Q: What does rev-vdW-DF2 give for the reaction Ir(EtCp)(chd)* → Ir(chd)* + (EtCp)* on Ir(111) precovered with 1.2 (EtCp) per nm² (1.61 nm² cell, chd: 1,3-cyclohexadiene) (remark: DFT didn't follow the whole path; the saddle is mainly another motion than the bond's breaking)?
A: The Ir-C distance in the transition state (breaking bond) is 2.12 Å, the magnitude of the transition state's imaginary frequency (rigid slab) is 36 cm-1, the net Bader charge on the adsorbate in the transition state is -0.11 e and the zero-point correction to the forward barrier is -0.11 eV.